Computed values

reaction WOCl4(g) + 4 SiH3CH3(g) → WSi2(s) + 2 SiCl2(g) + CO(g) + 15/2 H2(g) + 3 CH3(g) / optB88-vdW//rev-vdW-DF2 (remark: this method missed its lab check, putting depositions too far uphill) / electronic reaction energy 9.18 eV / reaction free energy with each gas at 1 bar (200 °C) 3.10 eV / reaction free energy with each gas at 1 bar (300 °C) 2.03 eV / reaction free energy with each gas at 1 bar (400 °C) 0.95 eV